First-principles data

tetragonal FeCoPt₂ [I4/mmm, no. 139], neutral antisite cobalt on the iron sublattice (CoFe), 32-atom cell by SOGGA11 -> density of states N(E) averaged over approximately EF ± 0.4 eV 1.029 states/eV per atom, spin polarization near the Fermi level -51.39 %, total spin magnetic moment of the cell 43.54 μB, largest local spin magnetic moment μ_spin 3.007 μB
cubic BaZn₃P₃ [Pm3̄n, no. 223], magnesium-for-zinc substitution (MgZn), 1 in 12 by BEEF-vdW -> density of states N(E) averaged over approximately EF ± 0.4 eV 0.193 states/eV per atom